Simulation summary

Formula, Space group, Method, Result
boron diselenide (BSe2), P21/c, HSE06+D3, formation energy -0.14 eV/atom
KYMnWO6, P21, r2SCAN, crystallographic density D_x 6.16 g/cm^3; energy above the convex hull of competing phases 20 meV atom⁻¹; E_coh per atom 6.01 eV/atom